DFT results

## low-density a-SiO2, reaction Si-O + H2O → Si-OH + H-O of one molecule with one Si-O bond, at one 1.63 Å bond picked as typical, with the attacked Si bonded to 4 O, and the leaving O to 2 Si at an angle of 136° to the bond
r2SCAN+rVV10 results
remark: this method missed its lab check on reaction energies; the glass is a bond-switching model
energy of reaction from the separated gas molecule and glass, negative when energetically favored: 0.34 eV

## dissociation step *Mo(CH3)Cl → *MoCl + *CH3 on the (321) facet of Mo
RPBE//rev-vdW-DF2 results
forward barrier Ea,fwd, referenced to the adsorbed reactant: 0.18 eV